Calculations on a neutral cadmium monovacancy (V_Cd) (site 3 of 5) in Cd5Hg2S6Se in Imm2 (28-atom supercell, elemental reference states) with PBEsol yield a formation energy E_f of 4.08 eV. Calculations on a neutral Ir vacancy in Ir2AuTe4 in Fd-3m (56-atom cell, from the pure elements) with r2SCAN+SOC (remark: doubtful: it includes the strain energy of another functional's geometry) yield a formation energy E_f of 1.97 eV.